Simulation summary

BaAuSb (P63/mmc)
functional: r2SCAN+rVV10
stiffness matrix element C11: 120 GPa
stiffness matrix element C12: 47.5 GPa
stiffness matrix element C13: 25.9 GPa
stiffness matrix element C33: 66.2 GPa
stiffness matrix element C44: 27.8 GPa

TiNb4Rh5 (P4/mmm)
functional: DFT (r2SCAN)
stiffness matrix element C11: 378 GPa
stiffness matrix element C12: 120 GPa
stiffness matrix element C13: 178 GPa
stiffness matrix element C33: 372 GPa
stiffness matrix element C44: 99.1 GPa
stiffness matrix element C66: 34.9 GPa

SiO2 (C2221)
functional: DFT (r2SCAN)
stiffness matrix element C44: 35.2 GPa
stiffness matrix element C55: 27.1 GPa
stiffness matrix element C66: 17.1 GPa

Ca3Cl2Fe2O5 (I4/mmm)
functional: r2SCAN+U+rVV10
stiffness matrix element C11: 173 GPa
stiffness matrix element C12: 120 GPa
stiffness matrix element C13: 48.5 GPa
stiffness matrix element C33: 85.0 GPa
stiffness matrix element C44: 44.6 GPa
stiffness matrix element C66: 85.9 GPa